Calculated properties

substitutional molybdenum on the tungsten sublattice of a suspended 2H-WSe2 monolayer at 2% compressive biaxial strain by rev-vdW-DF2 (remark: a lower bound, as the guest's own compounds aren't counted; not checked against measurements) -> neutral defect formation energy (W-rich, Mo from bcc Mo) -0.38 eV, neutral defect formation energy (Se-rich, Mo from bcc Mo) -1.83 eV
As-for-W substitution in a freestanding 2H-phase WS2 monolayer by rev-vdW-DF2 (remark: not checked against measurements) -> formation energy when neutral (from solid As and bcc W) 5.38 eV